{"formula": "In2S3", "sg": "R-3m", "case": "+2% uniaxial strain along [1-100], other dimensions held", "xc": "DFT (LDA)", "ΔE vs. the undeformed cell [meV/atom]": 3.231, "uniaxial normal stress (compression negative) [GPa]": 2.383}
{"formula": "TiMoS4", "sg": "P-6m2", "case": "-1% uniaxial strain along [1-100]", "xc": "GFN1-xTB (tight binding)", "remark": "doubtful: it relaxed to a cell whose proportions differ from the given one's by over 8%", "ΔE vs. the undeformed cell [meV/atom]": 0.637, "uniaxial normal stress (compression negative) [GPa]": -1.219}
{"formula": "Cs2LiScCl6", "sg": "R-3m", "case": "+1.2% biaxial strain in the (10-10) plane", "xc": "DFT-PBEsol", "ΔE vs. the undeformed cell [meV/atom]": 0.956, "average in-plane normal stress (+ tensile, − compressive) [GPa]": 0.475}
{"formula": "Sr₂HfSnO₆", "sg": "I4/m", "case": "-1.5% biaxial strain in the (001) plane", "xc": "PET-OMat-S (machine-learned potential)", "ΔE vs. the undeformed cell [meV/atom]": 5.427, "average in-plane normal stress (+ tensile, − compressive) [GPa]": -4.282}
{"formula": "monoclinic Li₂ZrO₃", "case": "+1.5% biaxial strain in the (001) plane", "xc": "MACE-MPA-0+D3(BJ) (machine-learned potential)", "ΔE vs. the undeformed cell [meV/atom]": 3.217, "average in-plane normal stress (+ tensile, − compressive) [GPa]": 3.313}
{"formula": "MgCdSn2O6", "sg": "R3", "case": "+5.4% shear strain between [11-20] and [0001]", "xc": "PBE+D3(BJ)", "ΔE vs. the undeformed cell [meV/atom]": 5.362, "shearing stress [GPa]": 2.535}
{"formula": "SrSnS₃", "sg": "Pnma", "case": "+4.5% uniaxial strain along [100], other dimensions held", "xc": "MACE-MPA-0 (machine-learned potential)", "ΔE vs. the undeformed cell [meV/atom]": 6.476, "uniaxial normal stress (compression negative) [GPa]": 2.068}
{"formula": "ScAlO3", "sg": "R3c", "case": "+3% biaxial strain in the (0001) plane", "xc": "SevenNet-0 (machine-learned potential)", "ΔE vs. the undeformed cell [meV/atom]": 23.08, "average in-plane normal stress (+ tensile, − compressive) [GPa]": 12.03}
{"formula": "Li₁₆Ta₂N₈O", "sg": "R3̄", "case": "-1.5% biaxial strain in the (0001) plane", "xc": "MACE-MPA-0 (machine-learned potential)", "ΔE vs. the undeformed cell [meV/atom]": 2.273, "average in-plane normal stress (+ tensile, − compressive) [GPa]": -2.484}
{"formula": "TiSnS₄", "sg": "Imma", "case": "-1% uniaxial strain along [001]", "xc": "DFT-PBE", "ΔE vs. the undeformed cell [meV/atom]": 0.340, "uniaxial normal stress (compression negative) [GPa]": -0.421}
{"formula": "NiO", "sg": "R3̄m", "case": "+2.4% biaxial strain in the (11-20) plane, other dimensions held", "xc": "DFT-PBEsol", "remark": "doubtful", "ΔE vs. the undeformed cell [meV/atom]": 14.07}
{"formula": "WMoN₂", "sg": "Pmm2", "case": "-3% biaxial strain in the (100) plane", "xc": "DFT-PBE", "ΔE vs. the undeformed cell [meV/atom]": 44.66, "average in-plane normal stress (+ tensile, − compressive) [GPa]": -24.15}
{"formula": "Mo₂NbCN₂", "sg": "Pm", "case": "-3.6% biaxial strain in the (001) plane", "xc": "PET-MAD-S 1.6 (machine-learned potential)", "ΔE vs. the undeformed cell [meV/atom]": 43.20, "average in-plane normal stress (+ tensile, − compressive) [GPa]": -17.34}
{"formula": "WSSe", "sg": "P6̄m2", "case": "+2% biaxial strain in the (0001) plane", "xc": "SevenNet-l3i5+D3(BJ) (machine-learned potential)", "ΔE vs. the undeformed cell [meV/atom]": 11.34, "average in-plane normal stress (+ tensile, − compressive) [GPa]": 4.834}
{"formula": "PtNiSi₂", "sg": "Pmc2₁", "case": "-1.2% uniaxial strain along [010]", "xc": "PET-OMAD-S (machine-learned potential)", "ΔE vs. the undeformed cell [meV/atom]": 0.886, "uniaxial normal stress (compression negative) [GPa]": -1.853}
{"formula": "SnGeSe₂", "case": "two-dimensional crystal, +3.2% uniaxial strain in its plane, at right angles to a shortest lattice vector, other dimensions held", "xc": "DFT-PBE", "ΔE vs. the undeformed cell [meV/atom]": 2.167, "uniaxial membrane stress (negative in compression) [N/m]": 0.491}
{"formula": "chalcopyrite CdGeAs₂", "sg": "I4̄2d", "case": "+1.5% biaxial strain in the (001) plane", "xc": "DFT (r2SCAN)", "ΔE vs. the undeformed cell [meV/atom]": 2.645, "average in-plane normal stress (+ tensile, − compressive) [GPa]": 1.119}
{"formula": "Sn₂GeSiO₈", "sg": "P2/m", "case": "-3% biaxial strain in the (001) plane, other dimensions held", "xc": "DFT-PBEsol", "ΔE vs. the undeformed cell [meV/atom]": 33.17, "average in-plane normal stress (+ tensile, − compressive) [GPa]": -16.99}
{"formula": "Na₄AsBr", "sg": "I4/mmm", "case": "-1% biaxial strain in the (001) plane", "xc": "vdW-DF-C09", "ΔE vs. the undeformed cell [meV/atom]": 0.785, "average in-plane normal stress (+ tensile, − compressive) [GPa]": -0.451}
{"formula": "PbSiGe6", "sg": "Amm2", "case": "+1.6% uniaxial strain along [010]", "xc": "PET-OMat-S (machine-learned potential)", "ΔE vs. the undeformed cell [meV/atom]": 1.716, "uniaxial normal stress (compression negative) [GPa]": 1.308}
{"formula": "B2 NiAl", "sg": "Pm3̄m", "case": "-1.5% biaxial strain in the (111) plane", "xc": "EAM (force field)", "ΔE vs. the undeformed cell [meV/atom]": 6.018, "average in-plane normal stress (+ tensile, − compressive) [GPa]": -5.809}
{"formula": "Cu₆GaBi", "sg": "P6̄m2", "case": "+1% biaxial strain in the (0001) plane", "xc": "PET-OMat-S (machine-learned potential)", "ΔE vs. the undeformed cell [meV/atom]": 0.827, "average in-plane normal stress (+ tensile, − compressive) [GPa]": 0.932}
{"formula": "WO₃", "sg": "Pm3̄m", "case": "+1% biaxial strain in the (001) plane, other dimensions held", "xc": "DFT (r2SCAN)", "ΔE vs. the undeformed cell [meV/atom]": 5.547, "average in-plane normal stress (+ tensile, − compressive) [GPa]": 6.728}
{"formula": "CaF2", "sg": "Fm-3m", "case": "-1% biaxial strain in the (001) plane", "xc": "WC", "ΔE vs. the undeformed cell [meV/atom]": 1.643, "average in-plane normal stress (+ tensile, − compressive) [GPa]": -1.917}
{"formula": "BeZnS2", "sg": "R3m", "case": "+3% biaxial strain in the (0001) plane, other dimensions held", "xc": "MACE-MPA-0 (machine-learned potential)", "ΔE vs. the undeformed cell [meV/atom]": 17.03, "average in-plane normal stress (+ tensile, − compressive) [GPa]": 4.970}
{"formula": "LiBaGaP₂", "sg": "I4̄m2", "case": "-2% uniaxial strain along [001]", "xc": "MACE-MPA-0 (machine-learned potential)", "ΔE vs. the undeformed cell [meV/atom]": 1.726, "uniaxial normal stress (compression negative) [GPa]": -1.238}
{"formula": "RbMnTe₂", "sg": "I4̄m2", "case": "+1.5% biaxial strain in the (001) plane", "xc": "DFT-PBEsol", "remark": "doubtful", "ΔE vs. the undeformed cell [meV/atom]": 0.975}
{"formula": "NaInS₂", "sg": "R3̄m", "case": "+1% biaxial strain in the (0001) plane", "xc": "DFT-PBEsol", "ΔE vs. the undeformed cell [meV/atom]": 1.600, "average in-plane normal stress (+ tensile, − compressive) [GPa]": 1.219}
{"formula": "anatase-type SnO₂", "sg": "I4₁/amd", "case": "-3% biaxial strain in the (100) plane", "xc": "PET-OMAD-S (machine-learned potential)", "ΔE vs. the undeformed cell [meV/atom]": 25.43, "average in-plane normal stress (+ tensile, − compressive) [GPa]": -10.43}
{"formula": "Mg₂CdZn₂O₅", "sg": "R3m", "case": "+2.25% biaxial strain in the (10-10) plane", "xc": "PET-OMAD-S (machine-learned potential)", "ΔE vs. the undeformed cell [meV/atom]": 7.048, "average in-plane normal stress (+ tensile, − compressive) [GPa]": 3.951}
{"formula": "Ru4GeSi3", "sg": "R3", "case": "-3% biaxial strain in the (0001) plane", "xc": "PET-OMat-S (machine-learned potential)", "ΔE vs. the undeformed cell [meV/atom]": 30.30, "average in-plane normal stress (+ tensile, − compressive) [GPa]": -12.25}
{"formula": "Hf₂Zr₃CN₄", "sg": "I4mm", "case": "-1% uniaxial strain along [110]", "xc": "PET-OMat-S (machine-learned potential)", "ΔE vs. the undeformed cell [meV/atom]": 1.769, "uniaxial normal stress (compression negative) [GPa]": -4.756}